Crystal  Space group  Case  Theory  Electronic density of states near the Fermi level (within about 0.4 eV) [states/eV per atom]
Ti2PBr  P-6m2  Se dopant on a Br site (Se_Br), ε_biaxial = +2%, strain plane (0001) in the ordered-cell basis, Se doping level 25%  AM05  0.834